We ran rev-vdW-DF2 on the band of the O-H stretch of hydrogen-bonded OH bonded to Si (the lower in wavenumber of 2 such; one mode per cell) at the reacting site after the step Ge-O-H* + Hf(NMe2)4 → Ge-O-Hf(NMe2)3* + HNMe2 (earlier: GeCl4 binds at O-H and loses Cl as HCl, then H2O replaces the grafted group's Cl with OH, releasing HCl (three times)) on α-cristobalite SiO2(101) with 4.9 single silanols per nm² (1.6 nm² cell) (remark: the product may have lower forms) and found that its mean length of the stretching bonds is 1.007 Å.

We ran r²SCAN on r²SCAN+rVV10 geometries on a surface Hf atom (bonded to 6 O, and to O of the adsorbate; 1.1 Å below the adsorbate-free surface's top heavy atom) beside intact adsorbed HCOOH on hydroxylated monoclinic HfO2(001), with 7.6 bridging OH per nm² (coverage 0.95 per nm²) (remark: at best metastable, as a reacted form is lower) and found that its Bader charge of Hf (ground state) is 2.63 e and its Bader charge of Hf (with the core hole, counting its charge) is 2.79 e.